{"compound": "LuCo3", "space_group": "R-3m", "method": "AM05", "Lu spin moment [Bohr magnetons]": 0.14, "Co spin moment [Bohr magnetons]": 1.46}